Computed values

Task: estimate the CCSD(T)//PBE0-D3(BJ) result for the gas-phase reaction Zn(GeH3)Cl → ZnCl + GeH3.
Answer: BDE_298 300.1 kJ mol⁻¹

Q: What does ωB97M(2)//PBE0-D3(BJ) give for the gas-phase reaction ReI(CO)5 → Re(CO)5 + I?
A: The BDE_298 is 278.5 kJ mol⁻¹.